Computed values

MgO, C hopping between interstitial positions, path: the lowest for long-range travel, charge +4 by HSE06 (remark: not checked against measurements) → lowest principal component of the activation elastic dipole tensor, transition state minus the orientation average of the ground state (positive if the crystal expands) -8.5 eV, ΔP2 (ΔP1 ≤ ΔP2 ≤ ΔP3), principal values of the saddle-point elastic dipole minus the orientation-averaged ground-state dipole, positive = expansive 5.2 eV, ΔP_max, largest principal elastic dipole of the transition state after subtracting the orientation-averaged ground-state dipole (positive for dilatation of the crystal) 18.8 eV